First-principles data

Within r2SCAN ΔSCF, the C_O–Ti_Hf center in monoclinic HfO2 (space group P21/c) (charge -2, on the O site with 4 Hf at 2.14 to 2.25 Å, atom: Hf with 6 O at 2.06 to 2.27 Å and 1 C at 2.17 Å, 2.2 Å from the defect) (remark: such values missed their lab check, which had only other elements; the frozen core may make Hf's shifts 10 to 20% too large) is found to have a core-level Hf 4f binding-energy shift (relative to the perfect crystal) of -1.23 eV, an initial-state part of the Hf 4f shift (relative to the perfect crystal) of -0.92 eV and a final-state (screening) part of the Hf 4f shift (relative to the perfect crystal) of -0.31 eV. The Hf_Zr–La_Zr center in monoclinic ZrO2 (charge -1, atom: Hf with 7 O at 2.06 to 2.21 Å, part of the defect) was studied in PBEsol ΔSCF on r2SCAN geometries (remark: such values missed their lab check, which had only other elements; the frozen core may make Hf's shifts 10 to 20% too large), where its core-level Hf 4f binding-energy shift (relative to Hf on Zr's site at charge 0) equals -0.18 eV. Within HSE06 ΔSCF, a Hf atom (bonded to 6 O at 1.97 to 2.51 Å; 2.6 Å from the defect's centre; 0.7 Å into the amorphous Hf0.5Zr0.5O2 from the interface) at an O vacancy (charge +2; 2.7 Å into the amorphous Hf0.5Zr0.5O2 from the interface) in a stack of a-Hf0.5Zr0.5O2/a-SiO2 stack (remark: atoms' shifts narrowly missed their lab check; one small model of the interface; includes a wider rearrangement of the stack; atoms move off their sites; the frozen core made Hf's shifts 21% too large in test molecules) is found to have a core-level Hf 4f binding-energy shift (relative to the mean line inside the amorphous Hf0.5Zr0.5O2 without the defect) of 0.94 eV. The Hf_Al–Hf_Al center in AlN (charge -2, atom: Hf with 5 N at 2.04 to 2.86 Å, part of the defect) was studied in PBEsol ΔSCF on r2SCAN geometries (remark: such values missed their lab check, which had only other elements; the frozen core may make Hf's shifts 10 to 20% too large), where its core-level Hf 4f binding-energy shift (relative to Hf on Al's site at charge +1) equals -3.66 eV. A Hf atom (bonded to 6 O at 2.07 to 2.26 Å and 1 Al at 3.10 Å; 2.1 Å from the defect's centre; 1.4 Å into the amorphous HfO2 from the interface) at an O vacancy (charge 0; 0.1 Å into the amorphous Al2O3 from the interface) in a stack of amorphous HfO2 on amorphous Al2O3 was studied in r2SCAN ΔSCF on HSE06 geometries (remark: atoms' shifts narrowly missed their lab check; one small model of the interface; a lower structure may be missing; the frozen core made Hf's shifts 21% too large in test molecules), where its core-level Hf 4f binding-energy shift (relative to the mean line inside the amorphous HfO2 without the defect) equals -0.29 eV. Within HSE06 ΔSCF, a Hf atom (bonded to 6 O at 1.95 to 2.33 Å; 2.2 Å from the defect's centre; 1.1 Å into the monoclinic HfO2 from the interface) at an O vacancy (charge +1; spin moment 1 μB; 0.8 Å into the monoclinic HfO2 from the interface) in a stack of monoclinic HfO2(001) on amorphous SiO2 (remark: atoms' shifts narrowly missed their lab check; one small model of the interface; the mean of any spin-split line; includes a move of the unpaired electrons, which photoemission may not show; the frozen core made Hf's shifts 21% too large in test molecules) is found to have a core-level Hf 4f binding-energy shift (relative to the mean line inside the monoclinic HfO2 without the defect) of -0.03 eV. A Hf atom (bonded to 5 O at 2.02 to 2.19 Å, 1 F at 2.24 Å and 1 N at 2.70 Å; bonded to the added F; 2.7 Å into the amorphous HfO2 from the electrode's outer plane) at interstitial F (1.7 Å into the amorphous HfO2 from the electrode's outer plane) in a stack of TiN(001)–amorphous HfO2–TiN(001) junction was studied in LAK ΔSCF on r2SCAN geometries (remark: atoms' shifts narrowly missed their lab check; one small model of the interface; the stack has a lower, rebuilt form; includes a wider rearrangement of the stack; atoms move off their sites; without the defect, a final state screened by an electron from the metal, up to 1 eV under the poorly screened one; a final state screened by an electron from the metal, up to 1 eV under the poorly screened one; the frozen core made Hf's shifts 21% too large in test molecules), where its core-level Hf 4f binding-energy shift (relative to the same atom without the defect) equals 1.24 eV. A Hf atom (bonded to 5 O at 2.08 to 2.18 Å and 1 W at 3.15 Å; 4.3 Å from the defect's centre; 3.0 Å into the monoclinic HfO2(010) from the electrode's outer plane) at N on O's site (1.5 Å outside the electrode's outer plane) in a stack of W(110)/m-HfO2(010)/W(110) MIM stack was studied in LAK ΔSCF on r2SCAN geometries (remark: atoms' shifts narrowly missed their lab check; one small model of the interface; atoms move off their sites; without the defect, a final state screened by an electron from the metal, up to 1 eV under the poorly screened one; a final state screened by an electron from the metal, up to 1 eV under the poorly screened one; the frozen core made Hf's shifts 21% too large in test molecules), where its core-level Hf 4f binding-energy shift (relative to the same atom without the defect) equals -0.20 eV. Within r2SCAN ΔSCF on HSE06 geometries, a Hf atom (bonded to 6 O at 1.94 to 2.22 Å; 2.4 Å from the defect's centre; 0.7 Å into the amorphous HfO2 from the interface) at an O vacancy (charge +2; 1.3 Å into the amorphous In2O3 from the interface) in a stack of a-HfO2/a-In2O3 stack (remark: atoms' shifts narrowly missed their lab check; one small model of the interface; includes a wider rearrangement of the stack; the frozen core made Hf's shifts 21% too large in test molecules) is found to have a core-level Hf 4f binding-energy shift (relative to the same atom without the defect) of 0.08 eV. A Hf atom (bonded to 5 O at 1.90 to 2.23 Å and 1 Ga at 2.96 Å; 1.9 Å from the defect's centre; 1.9 Å into the amorphous HfO2 from the interface at the Ga face (0001) of GaN) at an O vacancy (charge 0; 2.5 Å into the amorphous HfO2 from the interface at the Ga face (0001) of GaN) in a stack of HfO2 on GaN(0001) was studied in PBEsol ΔSCF on HSE06 geometries (remark: atoms' shifts narrowly missed their lab check; one small model of the interface; atoms move off their sites; the frozen core made Hf's shifts 21% too large in test molecules), where its core-level Hf 4f binding-energy shift (relative to the same atom without the defect) equals -0.23 eV, its initial-state part of the Hf 4f shift (relative to the same atom without the defect) equals -0.04 eV and its final-state (screening) part of the Hf 4f shift (relative to the same atom without the defect) equals -0.19 eV. Within r2SCAN ΔSCF, the La_Zr–V_O center in HfZrO4 (space group Pc) (polar orthorhombic phase, Hf and Zr in alternate (001) planes, charge +1, on the O site with 2 Zr at 2.04 to 2.16 Å and 1 Hf at 2.13 Å, atom: Hf with 6 O at 2.02 to 2.15 Å, 2.4 Å from the defect) (remark: such values missed their lab check, which had only other elements; the frozen core may make Hf's shifts 10 to 20% too large) is found to have a core-level Hf 4f binding-energy shift (relative to the perfect crystal) of 0.18 eV, an initial-state part of the Hf 4f shift (relative to the perfect crystal) of 0.18 eV and a final-state (screening) part of the Hf 4f shift (relative to the perfect crystal) of 0.00 eV.